Simulation summary

wurtzite Al0.67Sc0.33N(0001) film sandwiched between two Mo(110) electrodes under short-circuit boundary conditions, 8 cation planes thick, ordered alloy with zigzag chains of the rarer cation, bcc Mo strained to fit the film, single domain, with Si in place of all the outermost cations at its top interface; TASK on r2SCAN+rVV10 geometries (remark: not checked against measurements; an interface reacted); difference in average electron barrier height of the two interfaces (polarization up minus down) 0.46 eV